{"compound": "a layer of atomic H on the Ir(111) surface", "system": "15.5 H atoms/nm²", "method": "r2SCAN+rVV10 on rescaled rev-vdW-DF2 geometries", "remark": "the same calculation in rev-vdW-DF2 missed its lab check on pure metals", "mean adsorption energy per H atom (H taken from gaseous ½ H2, negative if exothermic) [eV]": -0.46}
{"compound": "layer of atomic H on the Cu(111) surface", "system": "θ_H = 15.8 atoms/nm²", "method": "r2SCAN+rVV10 on rescaled rev-vdW-DF2 geometries", "remark": "the same calculation in rev-vdW-DF2 missed its lab check on pure metals", "mean adsorption energy per H atom (H taken from gaseous ½ H2, negative if exothermic) [eV]": -0.26}
{"compound": "layer of atomic H on the Mo(110) surface", "system": "θ_H = 14.3 atoms/nm²", "method": "RPBE on rescaled rev-vdW-DF2 geometries", "remark": "the same calculation in rev-vdW-DF2 missed its lab check on pure metals", "mean adsorption energy per H atom (H taken from gaseous ½ H2, negative if exothermic) [eV]": -0.57}
{"compound": "a layer of atomic H on the Al-terminated θ-CuAl2(001) surface", "system": "9.6 H atoms/nm²", "method": "rev-vdW-DF2", "remark": "this method missed its lab check on pure metals", "mean adsorption energy per H atom (H taken from gaseous ½ H2, negative if exothermic) [eV]": -0.08}